First-principles data

Q: What does DFT-r2SCAN give for hexagonal La-Ti compound LaTi$_{3}$ (P$\bar{6}$m2, no. 187)?
A: The calculated density is 5.651 g/cm3, the mean NN distance is 2.889 angstrom, the cell parameter a is 3.064 angstrom, the unit cell dimension c is 10.21 angstrom and the avg. NN distance at the Ti site (12 neighbors) is 3.041 angstrom.

Task: estimate the DFT-r2SCAN result for monoclinic tantalum vanadium molybdenum phosphide (TaVMoP$_{3}$) (Cm, no. 8).
Answer: calculated density 7.994 g/cm3, mean NN distance 2.427 angstrom, cell parameter a 8.535 angstrom, b-axis length 3.235 angstrom, unit cell dimension c 6.464 angstrom and conventional unit cell angle β 101.7 deg

Task: estimate the DFT-r2SCAN result for tetragonal Ba$_{2}$Mg$_{2}$P$_{2}$O (I4/mmm, no. 139).
Answer: calculated density 4.239 g/cm3, mean NN distance 2.522 angstrom, cell parameter a 4.336 angstrom, unit cell dimension c 16.72 angstrom and avg. NN distance at the Mg site (2 neighbors) 2.168 angstrom

Task: estimate the DFT-r2SCAN result for Ru7Pd (Im-3m).
Answer: calculated density 12.02 g/cm3, mean NN distance 2.633 angstrom, cell parameter a 6.080 angstrom and avg. NN distance at the Ru site (8 neighbors) 2.633 angstrom

Task: estimate the DFT-HSE06 result for KSe (P63/mmc).
Answer: calculated density 2.810 g/cm3, mean NN distance 2.896 angstrom, cell parameter a 5.279 angstrom, unit cell dimension c 11.56 angstrom and average distance from the Se site to the atoms in its nearest-neighbour shell 2.413 angstrom

Q: What does DFT-r2SCAN give for trigonal hafnium vanadium indium carbide (HfVInC) (P$\bar{3}$m1, no. 164)?
A: The calculated density is 9.516 g/cm3, the mean NN distance is 2.350 angstrom, the cell parameter a is 3.205 angstrom, the unit cell dimension c is 13.97 angstrom and the avg. NN distance at the Hf site (3 neighbors) is 2.233 angstrom.

Task: estimate the DFT-PBEsol result for CaPN (P21/m).
Answer: calculated density 2.896 g/cm3, mean NN distance 1.868 angstrom, cell parameter a 5.034 angstrom, b-axis length 3.650 angstrom, unit cell dimension c 5.410 angstrom and conventional unit cell angle β 101.0 deg

Q: What does DFT-r2SCAN give for tetragonal Ru$_{4}$GeSi (P4/mmm, no. 123)?
A: The calculated density is 9.284 g/cm3, the mean NN distance is 2.427 angstrom, the cell parameter a is 3.984 angstrom, the unit cell dimension c is 5.691 angstrom and the avg. NN distance at the Ru site (4 neighbors) is 2.448 angstrom.

Task: estimate the DFT-r2SCAN result for monoclinic Sn$_{5}$GeSiC$_{3}$ (Cm, no. 8).
Answer: calculated density 5.996 g/cm3, mean NN distance 2.243 angstrom, cell parameter a 19.72 angstrom, b-axis length 3.833 angstrom, unit cell dimension c 5.568 angstrom and conventional unit cell angle β 106.0 deg

Task: estimate the DFT-r2SCAN result for hexagonal zinc tantalum boride (ZnTa$_{3}$B$_{8}$) (P6/mmm, no. 191).
Answer: calculated density 10.39 g/cm3, mean NN distance 1.993 angstrom, cell parameter a 3.066 angstrom, unit cell dimension c 13.63 angstrom and avg. NN distance at the Zn site (12 neighbors) 2.533 angstrom

Q: What does DFT-r2SCAN give for rhombohedral Na$_{2}$SnGeCl$_{6}$ (R3, no. 146) (-1% uniaxial strain parallel to [1$\bar{1}$00])?
A: The calculated density is 2.478 g/cm3, the mean NN distance is 2.530 angstrom, the minimum first-shell coordination distance d$_{min}$ of Sn is 2.568 angstrom, the longest center-to-vertex distance in the Sn coordination polyhedron is 2.570 angstrom and the strain averaged over the two transverse directions is 0.366 %.

Q: What does DFT-r2SCAN give for cubic SbRh$_{3}$ (Pm$\bar{3}$m, no. 221)?
A: The calculated density is 11.81 g/cm3, the mean NN distance is 2.776 angstrom, the cell parameter a is 3.926 angstrom and the avg. NN distance at the Sb site (12 neighbors) is 2.776 angstrom.